Simulation summary

formula; space group; case; experimental value; method; remark; result
UAu2Sn; R-3m; -; -; LDA (VWN); -; "electronic density of states near the Fermi level (within about 0.4 eV) 1.881 states/eV per atom; maximum spin magnetic moment on a single atom 1.979 μB"
LaY5Sb6; C2/m; -; -; DFT (r2SCAN); -; electronic density of states near the Fermi level (within about 0.4 eV) 0.122 states/eV per atom
tetragonal MnNiRhTa; I-4m2; +1.5% uniaxial strain along [001]; -; DFT (r2SCAN); -; "electronic density of states near the Fermi level (within about 0.4 eV) 0.716 states/eV per atom; maximum spin magnetic moment on a single atom 3.193 μB"
orthorhombic MnCoSi; Pnma; +3% biaxial strain in the (001) plane; unstrained MnCoSi (TiNiSi type, Pnma): ordered moment = 2.6 μB (for Mn); DFT-PBEsol; -; "electronic density of states near the Fermi level (within about 0.4 eV) 0.668 states/eV per atom; DOS spin polarization near EF -21.04 %; maximum spin magnetic moment on a single atom 2.825 μB; strain energy Es 16.95 meV per atom; half-trace of the in-plane stress tensor (compression negative) 7.649 GPa"
trigonal B2NSb; P3m1; -; -; DFT (LDA); -; electronic density of states near the Fermi level (within about 0.4 eV) 0.225 states/eV per atom
trigonal HfIn3Rh8; P3m1; on the lattice of Cd3HfRh8; -; DFT (LDA); -; electronic density of states near the Fermi level (within about 0.4 eV) 0.902 states/eV per atom
hexagonal NaTe; P6_3/mmc; at 0.5 GPa; -; DFT (r2SCAN); doubtful: the cell's symmetry or starting geometry may have kept it from a lower structure; electronic density of states near the Fermi level (within about 0.4 eV) 0.407 states/eV per atom
tetragonal MgPt2Zr; P4_2/mmc; -; -; r2SCAN+SOC; -; electronic density of states near the Fermi level (within about 0.4 eV) 0.571 states/eV per atom
monoclinic MnPdSb4; P2/m; spins up-down-up-down; -; DFT-PBEsol; -; "electronic density of states near the Fermi level (within about 0.4 eV) 0.496 states/eV per atom; maximum spin magnetic moment on a single atom 1.519 μB"
monoclinic CdIn4S3; P2/c; -; -; DFT-PBEsol; -; electronic density of states near the Fermi level (within about 0.4 eV) 0.310 states/eV per atom
triclinic C18H10F2N2O4; P-1; -; -; DFT (r2SCAN); -; electronic density of states near the Fermi level (within about 0.4 eV) 0.087 states/eV per atom
tetragonal AsFePdPt4; P4/mmm; -; -; N12; -; "electronic density of states near the Fermi level (within about 0.4 eV) 0.623 states/eV per atom; maximum spin magnetic moment on a single atom 3.195 μB"
tetragonal NiO4Sr2; I4/mmm; spins ferromagnetic; -; DFT (r2SCAN); -; "electronic density of states near the Fermi level (within about 0.4 eV) 0.762 states/eV per atom; maximum spin magnetic moment on a single atom 0.401 μB"
trigonal Ba3CaO9Sn2; P-3m1; -3% biaxial strain in the (10-10) plane; -; vdW-DF-C09; -; electronic density of states near the Fermi level (within about 0.4 eV) 0.798 states/eV per atom
orthorhombic Cu2MgO3; Pmmn; -0.5% uniaxial strain along [100]; -; DFT-PBEsol; doubtful: the average over energy may be far from the value at the Fermi level itself, and can even change the other way; electronic density of states near the Fermi level (within about 0.4 eV) 0.356 states/eV per atom
monoclinic ordered Mg1.5Cd0.5Hf2Ni3; Pm; on the lattice of Mg3CdHf4Pt6; -; MS1; doubtful: the average over energy may be far from the value at the Fermi level itself, and can even change the other way; electronic density of states near the Fermi level (within about 0.4 eV) 0.732 states/eV per atom
NpSb2; Cmce; -; ordered moment = 1.9 μB (LaSb2 type, for Np); DFT (LDA); -; "electronic density of states near the Fermi level (within about 0.4 eV) 2.397 states/eV per atom; DOS spin polarization near EF 85.09 %; maximum spin magnetic moment on a single atom 3.602 μB"
trigonal ordered Sn1.75Si0.25C; P3m1; -; -; DFT (LDA); -; electronic density of states near the Fermi level (within about 0.4 eV) 0.285 states/eV per atom
tetragonal Al2CoNb; I4/mmm; spins alternating (001) planes; -; DFT (r2SCAN); -; "electronic density of states near the Fermi level (within about 0.4 eV) 0.747 states/eV per atom; maximum spin magnetic moment on a single atom 1.859 μB"
orthorhombic neptunium diarsenide; Cmce; -; NpAs2 (P4/nmm): ordered moment = 1.45 μB (single crystal, for Np, ferromagnetic phase below 18 K, moments along c, neutron diffraction); DFT (LDA); -; "electronic density of states near the Fermi level (within about 0.4 eV) 2.035 states/eV per atom; DOS spin polarization near EF 81.80 %; maximum spin magnetic moment on a single atom 3.422 μB"
monoclinic GaP5; C2/c; at 6 GPa; -; DFT (LDA); -; electronic density of states near the Fermi level (within about 0.4 eV) 0.269 states/eV per atom
monoclinic CN4OZr6; C2; +3% biaxial strain in the (001) plane, other dimensions held; -; DFT-PBEsol; -; "electronic density of states near the Fermi level (within about 0.4 eV) 0.322 states/eV per atom; strain energy Es 36.29 meV per atom; half-trace of the in-plane stress tensor (compression negative) 15.14 GPa"
PbV5Ge6; C222; on the lattice of PbSi5Ge6; -; DFT-PBEsol; -; "electronic density of states near the Fermi level (within about 0.4 eV) 1.141 states/eV per atom; DOS spin polarization near EF 30.49 %; maximum spin magnetic moment on a single atom 1.907 μB"
monoclinic Ta2W8Zr; C2/m; -; -; HISS; -; electronic density of states near the Fermi level (within about 0.4 eV) 0.417 states/eV per atom